DFT results

| Formula | Symmetry | Case | lab value | Theory | Remark | Result |
|---|---|---|---|---|---|---|
| KGaSb$_4$ | Pnma | - | - | r²SCAN | - | density ρ 4.92 g/cm³; energy relative to the most stable decomposition products -45 meV/atom; E$_{coh}$ per atom 2.63 eV per atom |
| Nb$_4$C$_3$ | C2/m | spin-orbit: if heavy | - | r²SCAN | - | ω$_{log}$ (r2SCAN, with any SOC correction) 30.0 meV; clean-limit London penetration depth (r2SCAN, with any spin-orbit correction) 55 nm; intrinsic coherence length ξ$_0$ (r²SCAN, SOC-corrected where applicable) 416 nm; relative spread of the superconducting gap over the Fermi surface (r2SCAN, with any SOC correction) 71 %; product λ⟨ω²⟩ of EPC constant and mean square phonon frequency in r2SCAN, with any SOC correction 794 meV²; depairing critical current density in the clean limit 8 MA/cm² |
| In3AlP4 | I-42m | - | - | r²SCAN | - | density ρ 4.23 g/cm³; energy relative to the most stable decomposition products 3 meV/atom; E$_{coh}$ per atom 3.51 eV per atom |
| Sc$_5$OsZn$_4$ | P4/mmm | - | - | r²SCAN | - | shear modulus of elasticity 58 GPa; modulus of elasticity 144 GPa |
| CuIn$_3$Sb$_2$Te$_2$ | P$\bar{4}$m2 | - | - | Meep, on r2SCAN+rVV10 with the gap of HSE06 | - | WGP extinction ratio at 365 nm 25.6 dB; WGP transmission T (λ = 365 nm) 67 % |
| CuAl$_3$As$_2$Te$_2$ | P$\bar{4}$m2 | - | - | HSE | - | magnetization M 0.00 Bohr magnetons per atom |
| B2F4 | P21/c | (011) surface | - | r2SCAN+rVV10 | - | surface energy σ 0.14 J m⁻² |
| Ti$_2$InC MAX phase | - | - | - | r²SCAN | - | ⟨ε$_2$^inter⟩ (λ = 800–2500 nm) 24.5; volume-normalized absorption cross-section of a small spherical particle in water, averaged over λ = 700–1350 nm 5.0 μm² per μm³; volume-normalized absorption cross-section of a small spherical particle in water, averaged over λ = 400–700 nm 13.6 μm² per μm³ |
| SiTe (silicon monotelluride) | R$\bar{3}$m | temperature: 300 | - | r2SCAN+rVV10 | - | fractional four-phonon contribution to the inverse lifetime of heat-carrying phonons at 300 K from Boltzmann transport theory at the r2SCAN level 8.0 %; thermal-conductivity-weighted median phonon mean free path at 300 K from r2SCAN BTE calculations 43.8 nm |
| NiCu7 | Fm-3m | - | - | r2SCAN, for the best-conducting or the mean polarisation | above a zero of ε1 at 4.65 eV that is too damped to count | E$_{pl}$ of the lowest plasmon mode (best-conducting or average polarization) 10.63 eV |
| dolomite calcium magnesium carbonate | R$\bar{3}$ | temperature: 300 | thermal conductivity 5.51 W/(m K) (dolomite, 293 K) | Boltzmann equation in the hybrid HSE06 | - | average lattice thermal conductivity at 300 K from the Boltzmann transport equation (HSE06) 6.98 W/m-K; HSE06-BTE phonon thermal conductivity at 300 K, minimised over all directions 6.18 W/m-K; HSE06 Boltzmann-transport lattice thermal conductivity anisotropy (highest/lowest direction) at 300 K 1.19; average phonon linewidth-to-frequency ratio at 300 K from the Boltzmann transport equation with HSE06 1.59 %; proportion of lattice thermal conductivity due to interband phonon tunnelling at 300 K (Boltzmann transport, HSE06) 4.95 % |
| orthorhombic bismuth metasilicate | Cmc2$_1$ | - | - | HSE | - | calculated E$_g$^dir 4.02 eV; calculated SOC-corrected band gap 3.69 eV |